Calculated properties

According to DFT-PBEsol, the bismuth gallium tungsten oxide BiGaWO6 (No. 149) (remark: doubtful: two programs disagree under PBEsol) has a calculated bandgap of 1.55 eV.